Computed values

HSE06 ΔSCF on r2SCAN+rVV10 geometries gives a surface Hf atom (bonded to 4 F and 4 O; 2.2 Å below the adsorbate-free surface's top heavy atom) beside reacted AlHMe2 (split into CH3Al (on F) and CH4 (with no bond to the surface)) on fluorinated monoclinic HfO2(-111) with a surface F density of 18.3 × 10¹⁴ cm⁻² (adsorption density 0.76 nm⁻²) (remark: its lab check passed, but had no case like this; the surface is metastable, as it has a lower form; other products may be lower; less sure, as electrons probably drifted into a level that the hole pulls down; less sure for a transition metal in a compound) a Hf 4f7/2 core-level shift with respect to the substrate line of 1.01 eV.